DFT results

rev-vdW-DF2//r²SCAN+rVV10 gives the reaction F* + H* → HF(g) (recombinative desorption) at an atom of a step's edge and a top atom bonded to it (C-F and Si-H) on otherwise H-covered 4H-SiC(0001) with bilayer steps (2.62 nm² cell) (remark: r2SCAN+rVV10 missed its lab check on barriers) a reaction barrier of 2.99 eV and a reverse barrier from the adsorbed products of 2.20 eV.

B2GP-PLYP-D3(BJ)//ωB97X-D3(BJ) predicts that the gas-phase dissociative ionization e⁻ + Hf(MeCp)(NMe2) → Hf(NMe2)⁺ + MeCp + 2 e⁻ (remark: not checked against measurements; a ground state's spin is unsure) has a thermochemical onset at 0 K of 10.02 eV.

LAK with a full core hole on r²SCAN geometries gives an O atom (neighbours Ga at 1.80 Å (which has 4 O), Ga at 1.89 Å (6 O), Ga at 2.14 Å (6 O)) in Ga2O3 with an amorphous structure (defect-free, quenched sample 4, 1 eV broadening, energy scale calibrated to ZnO's measured peak) (remark: not checked against measurements; a learned potential made the glass) an O K-edge XAS peak cross-section (1st of 2 peaks) of 1.22 Mb and an O K-edge absorption cross section at the 2nd of 2 peaks of 0.87 Mb.

HSE06-D3(BJ)//r²SCAN+rVV10 gives the etch step (*Si)2Ge(OH)2 + H2O(g) → (*Si)Ge(OH)3 + *SiH (H2O breaking the Ge-Si back bond; once the site has reacted with 1 H2O) on Si0.5Ge0.5(100)-(2×1), with one H on each dimer atom (at the Ge that starts bonded to O at 1.79, O at 1.80, Si at 2.40 and Si at 2.41 Å, whose 2.41 Å bond breaks, 1.22 nm² cell) (remark: its k-points omit Γ, so the gap may be too wide; one random arrangement of the alloy) a calculated electronic gap of the starting thin slab model, counting surface states of 2.08 eV, a pre-reaction highest occupied energy level of the slab with respect to vacuum of -5.32 eV, an E_LUMO − E_vac of the slab before reaction of -3.24 eV, a calculated electronic gap of the thin slab model at the TS geometry, counting surface states of 1.72 eV and a calculated post-reaction thin-slab bandgap (products adsorbed, surface states included) of 2.19 eV.

PBEsol ΔSCF on r²SCAN+rVV10 geometries gives a C atom (in C2H6GaO; bonded to 2 H, C and Ga) of the adsorbed product of the step O-GaEt2* + H2O → O-GaEt(OH)* + C2H6 (earlier: GaEt3 binds at O-H and loses Et as C2H6) on hydroxylated α-cristobalite SiO2(101) (single silanols, 4.9 OH/nm²) (coverage 0.61 per nm²) (remark: its lab check passed, but had no case like this; the product may have lower forms) a C 1s core-level binding energy (CLBE, from the surface's pre-adsorption vacuum level, aligned to one measured peak) of 290.08 eV.

rev-vdW-DF2//r²SCAN+rVV10 predicts that tricarbonyl(trimethylenemethane)ruthenium adsorbed on a full inhibitor layer of ethanol (bound by EtOH + OH* → C2H5O* + H2O; 4.7 per nm²) on a-Ta2O5 with an OH site density of 4.7 sites/nm² (1.27 nm² cell) (remark: not checked against measurements; one patch of a glass that a learned potential made; the slab has a lower form) has an energy of molecular adsorption, with negative values meaning bound of -0.41 eV.

scalar-relativistic MP2 gives a single gas-phase pair of neutral Rb and Xe atoms (lowest electronic state found, relative to the separate atoms) (remark: not checked against measurements) a pair interaction energy at an interatomic distance of 2.6 Å of 1.987 eV, a pair interaction energy at an interatomic distance of 2.8 Å of 1.058 eV, a pair interaction energy at an interatomic distance of 3 Å of 0.563 eV, a pair interaction energy at an interatomic distance of 3.25 Å of 0.260 eV, a pair interaction energy at an interatomic distance of 3.5 Å of 0.126 eV and a pair interaction energy at an interatomic distance of 3.75 Å of 0.065 eV.

RPBE predicts that diffusion of the Si vacancy along the Σ5 (310)[001] symmetric tilt grain boundary in fluorite CoSi2 (remark: not checked against measurements) has a migration barrier along [001] of 1.46 eV, a migration barrier along [1-30] of 1.90 eV, a migration barrier along the easiest direction, referenced to bulk of -0.18 eV and a migration barrier in the easiest direction minus the bulk's, plus the segregation energy of -1.51 eV.

r²SCAN+rVV10 predicts that a single Ru adatom on Cu(100) with Ag in a quarter of its top layer (remark: the adatom is metastable, as it's lower once it enters or rearranges the surface; the added element's arrangement is assumed) has an energy change when the adatom swaps with a surface atom of -0.571 eV.

RPBE on rescaled rev-vdW-DF2 geometries predicts that ferromagnetic Ni(100) with one Ni atom at a depth of 1.7 Å replaced by P (remark: the same calculation in rev-vdW-DF2 missed its lab check on pure metals) has a P_Ni defect formation energy with chemical potentials from gas-phase PH3 minus 3/2 H2 for P and the ferromagnetic elemental solid for Ni of -0.72 eV and an impurity segregation energy, E(this site) − E(same site type 5.2 Å deep) of -0.01 eV.

r²SCAN gives a Ga atom (bonded to 4 O; 3.21 Å from the defect) at interstitial H (charge +1; as a hydroxyl; nearest metals Ga at 2.4 Å, In at 2.6 Å, Zn at 2.8 Å, Ga at 3.2 Å and Zn at 3.3 Å) in amorphous InGaZnO4 with a low mass density of 4.75 g cm⁻³ (remark: not checked against measurements; a learned potential made the glass; without the cell's charged background, about 0.2 eV higher per unit of positive charge; with the core hole its sign may differ) an initial-state ΔBE(Ga 1s) vs. the Ga mean in the defect-free film of 0.22 eV and an initial-state Ga 1s core-level binding energy shift relative to the same atom in the defect-free structure of 0.05 eV.

LDA on r²SCAN+rVV10 geometries predicts that a substrate-free HfO2 film 5 cation layers thick, cut parallel to the (-111) plane of the monoclinic P21/c crystal (at +3% biaxial strain, bare) (remark: not checked against measurements) has an E_surf (mean of both faces, relative to the equally strained crystal) of 1.50 J/m2, an energy difference ΔE relative to the undeformed monoclinic (P21/c) bulk crystal of 547.9 meV per cation, an excess energy of the equally strained parent bulk over the zero-strain bulk monoclinic polymorph (P21/c) of 114.7 meV per cation and an unsigned vacuum potential jump ΔV_vac between opposite faces of 0.00 eV.